{"formula": "Li2SnGeSe4", "sg": "I-42m", "xc": "PBEsol", "softest optical mode frequency at q = 0 (negative if unstable) [cm-1]": -56.79, "mean clamped-ion dielectric constant": 11.79, "orientationally averaged refractive index in the long-wavelength limit": 3.433}
{"formula": "Nb2SSe3", "sg": "P3m1", "xc": "rev-vdW-DF2", "softest optical mode frequency at q = 0 (negative if unstable) [cm-1]": 17.89}
{"formula": "CH3N3O2Se", "sg": "P-1", "case": "at a pressure of 8 GPa", "xc": "rVV10", "softest optical mode frequency at q = 0 (negative if unstable) [cm-1]": 57.89}
{"formula": "AlB2-type hafnium diboride", "sg": "P6/mmm", "case": "+1% axial strain in the [0001] direction", "xc": "r2SCAN", "softest optical mode frequency at q = 0 (negative if unstable) [cm-1]": 440.4}
{"formula": "Pb2H3Br", "sg": "P-3m1", "xc": "r2SCAN", "softest optical mode frequency at q = 0 (negative if unstable) [cm-1]": -599.4}
{"formula": "Mo6CoMn2Ni3 intermetallic", "sg": "P4mm", "xc": "PET-OMat-S (machine-learned potential)", "softest optical mode frequency at q = 0 (negative if unstable) [cm-1]": 44.82}
{"formula": "HfV5Cr2 intermetallic", "sg": "I4/mmm", "xc": "SevenNet-l3i5 (machine-learned potential)", "softest optical mode frequency at q = 0 (negative if unstable) [cm-1]": 24.39}
{"formula": "trirutile lithium hexafluorotitanate", "xc": "PBEsol", "softest optical mode frequency at q = 0 (negative if unstable) [cm-1]": 70.16, "mean clamped-ion dielectric constant": 2.494, "orientationally averaged refractive index in the long-wavelength limit": 1.579, "Δn (ne − no)": 0.022}
{"formula": "cesium lithium zinc telluride CsLiZnTe2", "sg": "I-4m2", "xc": "WC", "softest optical mode frequency at q = 0 (negative if unstable) [cm-1]": 55.24}
{"formula": "TaCoRuAl5 intermetallic", "sg": "Pmm2", "xc": "PBEsol", "softest optical mode frequency at q = 0 (negative if unstable) [cm-1]": 60.09}
{"formula": "BiTe2I4", "sg": "P-1", "xc": "PET-OMat-S+D3(BJ) (machine-learned potential)", "softest optical mode frequency at q = 0 (negative if unstable) [cm-1]": 17.55}
{"formula": "Cu5PO4Te", "sg": "P4/nmm", "xc": "MACE-MPA-0 (machine-learned potential)", "softest optical mode frequency at q = 0 (negative if unstable) [cm-1]": -49.06}